Computed values

the Zr-Ti-Zn compound Zr$_{4}$TiZn$_{5}$ (space group P4/mmm) was studied in PET-OMAD-S (machine-learned potential), where its lowest optical phonon at the zone centre (negative if imaginary) equals 62.68 cm⁻¹.
Within DFT (r2SCAN), a (110)-oriented surface of iridium cobalt germanide (IrCoGe$_{2}$) (space group P4/mmm) (8.2 Å film) is found to have a density of states within about 0.2 eV of the Fermi level of 0.398 states/eV per atom, a spin polarisation near the Fermi level of -12.40 % and a largest spin moment on one atom of 1.228 μB.
Ba5Ag (space group P4/mmm) was studied in MACE-MPA-0 (machine-learned potential), where its shear modulus (Hill average) equals 6.84 GPa, its Young's modulus (Hill average) equals 17.32 GPa, its elastic constant C11 equals 28.43 GPa, its elastic constant C12 equals 4.26 GPa, its elastic constant C13 equals 7.46 GPa and its elastic constant C33 equals 17.33 GPa.
Ga-site Ge (GeGa) in Hf-Co-Ni-Ga compound HfCoNiGa (space group F-43m) (1 in 8) was studied in PBEsol+DMFT, where its largest lasting moment of a d shell in the paramagnet equals 0.496 μB and its largest instantaneous moment of a d shell equals 1.464 μB.
titanium tantalum tungsten nitride (TiTa$_{3}$W$_{2}$N$_{6}$) (space group P3m1) was studied in DFT-PBEsol, where its formation energy equals -1.08 eV per atom.
A neutral S monovacancy (VS) (site 1 of 2) in La4 Pt1 S2 Se1 (space group P2/m) (32-atom cell, from the pure elements) was studied in DFT (r2SCAN), where its formation energy equals 5.41 eV.
the Ti-Au compound Ti$_{2}$Au$_{3}$ (space group I4/mmm) was studied in DFT (r2SCAN), where its lattice constant a equals 3.425 Å, its lattice constant c equals 14.54 Å, its density equals 13.37 g/cm³, its mean distance to the nearest neighbour equals 2.798 Å and its mean distance from Au to its 10 nearest neighbours equals 2.842 Å.
the Cu-Au-Sn compound CuAu$_{5}$Sn$_{4}$ (space group I4) was studied in DFT-PBEsol (remark: without LO-TO splitting), where its highest zone-center phonon frequency equals 187 cm⁻¹.
Within r2SCAN+D3(BJ), a neutral Se monovacancy (VSe) (site 2 of 4) in titanium platinum selenide (TiPt$_{3}$Se$_{8}$) (space group P-3m1) (36-atom cell) (remark: doubtful: the average over energy may be far from the value at the Fermi level itself, and can even change the other way) is found to have a density of states within about 0.4 eV of the Fermi level of 0.290 states/eV per atom.
Within DFT (r2SCAN), a (110)-oriented surface of half-Heusler LuPtSb (6.8 Å film) (remark: doubtful: it includes the strain energy of another functional's geometry) is found to have a surface energy of 1.30 J/m².
Within DFT (r2SCAN), a (010)-oriented surface of barium zinc oxide (BaZnO$_{2}$) (space group Pna2$_{1}$) (7.3 Å film) is found to have a surface energy of 0.59 J/m².
the Au-Cu compound Au$_{6}$Cu$_{5}$ (space group Immm) was studied in MACE-MPA-0 (machine-learned potential), where its formation energy equals -0.01 eV per atom.
Within SCAN+rVV10, a (11-20)-oriented surface of As1 La1 S1 Sr1 (space group R3m) (6.5 Å film) is found to have a theoretical smallest direct gap of 0.635 eV.
Within DFT-PBEsol, a neutral Nb monovacancy (VNb) (site 1 of 5) in Ta-Nb-Sn compound TaNb$_{14}$Sn (space group P4/mmm) (32-atom cell) is found to have a density of states within about 0.4 eV of the Fermi level of 1.134 states/eV per atom.
Within DFT (r2SCAN), Ga substituting for Ge in Nb2BGe (space group P63/mmc) (1 in 8) is found to have a lattice constant a of 3.258 Å, a lattice constant c of 12.97 Å, a mean distance from the doped site to its 6 nearest neighbours of 2.761 Å and a change in volume per atom of 0.123 %.
A (100)-oriented surface of Pt-Ni compound Pt$_{2}$Ni$_{5}$ (space group C2/m) (4.0 Å film) was studied in DFT (r2SCAN), where its work function equals 4.79 eV.
As1 B2 Ga4 P4 Sb1 (space group C222) was studied in MACE-MPA-0 (machine-learned potential), where its shear modulus (Hill average) equals 30.29 GPa, its Young's modulus (Hill average) equals 79.51 GPa, its highest zone-centre vibration of the computed cell equals 481.0 cm⁻¹, its energy of mixing from Ga2BP2As and Ga2BP2Sb in the I-4m2 structure equals 16.10 meV/atom, its Poisson's ratio (Hill average) equals 0.313 and its Vickers hardness (empirical estimate) equals 4.573 GPa.
La1 O1 Se1 (space group Cmce) was studied in DFT (r2SCAN), where its mean electron effective mass equals 0.49 electron masses.
Within hybrid DFT (HSE06), a neutral Ir-on-Ti antisite in TiTaIr2 (space group P4/mmm) (32-atom cell) is found to have a density of states within about 0.4 eV of the Fermi level of 0.389 states/eV per atom.
manganese cobalt lead antimonide (Mn$_{4}$Co$_{8}$Pb$_{3}$Sb) (space group Pm-3m) was studied in DFT (r2SCAN), where its density of states within about 0.4 eV of the Fermi level equals 0.555 states/eV per atom, its spin polarisation near the Fermi level equals -7.33 %, its largest spin moment on one atom equals 3.686 μB and its energy of mixing from MnCo2Pb and MnCo2Sb in the Fm-3m structure equals -7.538 meV/atom.
Within DFT (LDA), the Li-Ba-Sr-Bi compound Li$_{2}$BaSrBi$_{2}$ (space group P-3m1) is found to have a mean electron effective mass of 0.30 electron masses.
Within DFT-PBEsol, the Sr-Ca-Zn-Sn compound SrCaZn$_{2}$Sn$_{2}$ (space group P3m1) is found to have a lattice constant a of 4.653 Å, a lattice constant c of 7.790 Å, a density of 5.638 g/cm³, a mean distance to the nearest neighbour of 2.870 Å and a shortest distance between two atoms of 2.737 Å.
Within hybrid DFT (HSE06), B-site C (CB) (site 2 of 2) in cobalt nickel boride (Co$_{5}$NiB$_{2}$) (space group Pmn2$_{1}$) (1 in 8) (remark: doubtful: it includes the strain energy of another functional's geometry) is found to have a substitution energy of 1.30 eV.
Within rVV10, Te-site Bi (BiTe) (site 2 of 4) in As1 Te2 (space group P2$_{1}$) (1 in 24) is found to have a density of states within about 0.4 eV of the Fermi level of 0.353 states/eV per atom.
Substitutional Ta (TaFe) in bcc Fe (3.12% Ta) was studied in DFT-PBEsol, where its lattice constant a equals 2.805 Å, its mean distance from the doped site to its 8 nearest neighbours equals 2.488 Å and its change in volume per atom equals 1.902 %.
Within DFT (r2SCAN), a (100)-oriented surface of Ta-Au-Al compound Ta$_{2}$AuAl (space group I4/mmm) (9.7 Å film) is found to have a surface energy of 2.35 J/m².
Within DFT-PBEsol, a (001)-oriented surface of Mn-Ir compound MnIr$_{4}$ (space group I4/m) (5.7 Å film) (remark: not the ground state) is found to have a density of states within about 0.2 eV of the Fermi level of 1.222 states/eV per atom, a spin polarisation near the Fermi level of 11.83 % and a largest spin moment on one atom of 3.406 μB.
A neutral Ru monovacancy (VRu) (next to 1 Al and 7 Ti) in Ti-Ru-Al compound Ti$_{5}$Ru$_{6}$Al (space group Immm) (24-atom cell) was studied in r2SCAN+SOC, where its density of states within about 0.4 eV of the Fermi level equals 0.457 states/eV per atom.
Within PET-OMat-S (machine-learned potential), Sc substituting for Sn in ilmenite CdSnO3 (space group R-3) (1 in 8) is found to have a substitution energy of -3.25 eV.
A (010)-oriented surface of cesium bismuth nitride (CsBiN) (space group C2/m) (8.1 Å film) was studied in vdW-DF3-opt2 (remark: doubtful: it includes the strain energy of another functional's geometry), where its surface energy equals 0.26 J/m².
Within r2SCAN+D3(BJ), a neutral Ge monovacancy (VGe) in Ag1 Ge1 Mg2 Te4 (space group I-42m) (32-atom cell) is found to have a density of states within about 0.4 eV of the Fermi level of 0.137 states/eV per atom.
Within r2SCAN+SOC, a neutral S monovacancy (VS) in Bi1 K1 S1 Se1 (space group R3m) (28-atom cell, from the pure elements) (remark: doubtful: it includes the strain energy of another functional's geometry) is found to have a formation energy of 2.15 eV.